Simulation summary

optB86b-vdW predicts that Ca(OH)2 (space group P-3m1) has a net moment of 0.0 μB/atom.
r2SCAN predicts that sodium indium chloride (NaInCl3) (space group R3) has a net moment of 0.0 μB/atom.
r2SCAN gives Ba3O (space group P63/mcm) a net moment of 0.3 μB/atom.
r2SCAN predicts that PdAu2Ga3 intermetallic (space group Pmc2_1) has a net moment of 0.0 μB/atom.
r2SCAN gives NiCu2Zn (space group P4/mmm) a net moment of 0.0 μB/atom.
r2SCAN predicts that sodium indium germanide (Na2In3Ge) (space group P3m1) has a net moment of 0.0 μB/atom.
vdW-DF3-opt2 predicts that copper tantalum telluride (CuTa2Te4) (space group Pm) has a net moment of 0.0 μB/atom.
r2SCAN gives AlGeO2 (space group R-3m) a net moment of 0.0 μB/atom.